Calculated properties

Compound	Space group	System	Method	Remark	Transition level above the bulk valence band (+2/+1, at the core) [eV]	Transition level above the bulk valence band (+1/0, at the core) [eV]	Transition level above the bulk valence band (0/-1, at the core) [eV]	Transition level above the bulk valence band (+1/0, in the bulk) [eV]
SiC (silicon carbide)	F-43m	substitutional V on the Si site at the Si-core 90° Shockley partial, Burgers vector 1/6⟨112⟩, line along ⟨110⟩, glide plane (111), core structure: glide set, with the double-period reconstruction, one defect per 12.3 Å of line	r2SCAN	not checked against measurements	0.62	0.83	1.63	1.07